First-principles data

When orthorhombic CdAl₂GeN₄ [Pmn2₁] is calculated with HSE06, the HSE06 bulk modulus is 190 GPa, the modulus of rigidity from HSE06 is 103 GPa and the Young's modulus E from the HSE06 hybrid functional is 262 GPa.
We ran HSE06 on orthorhombic thorium diselenide (ThSe₂) [Pnma] and found that its HSE06 bulk modulus is 86 GPa, its modulus of rigidity from HSE06 is 31 GPa and its Young's modulus E from the HSE06 hybrid functional is 84 GPa.